| Formula | Symmetry | Case | Theory | Result |
|---|---|---|---|---|
| Rh7Al | Fm-3m | -0.75% biaxial strain in the (001) plane | LDA | density of states within about 0.2 eV of the Fermi energy 0.983 states/eV per atom |
| Ti2IrPtNi2Ga2 | P-4m2 | at the lattice parameters of Ti2IrPtNi2Al2 | HSE06 | density of states within about 0.2 eV of the Fermi energy 0.576 states/eV per atom |
| LaCoO3 | Imma | - | SOGGA | density of states within about 0.2 eV of the Fermi energy 0.743 states/eV per atom; spin polarisation near the Fermi level -65.38 %; largest local spin magnetic moment μ_spin 1.023 μB |
| Mg4Pd3Cu | R-3m | - | PBEsol | density of states within about 0.2 eV of the Fermi energy 0.357 states/eV per atom; Hill-averaged shear modulus G_H 29.02 GPa; polycrystalline Young's modulus (Hill) 79.15 GPa; single-crystal elastic constant C11 162.3 GPa; single-crystal elastic constant C12 72.43 GPa; single-crystal elastic constant C13 55.69 GPa |